DFT results

formula & space group & functional & d$_{min}$(Co–any atom) [Å] \\
\hline
cobalt disilicide & C2/m & DFT (r2SCAN) & 2.271 \\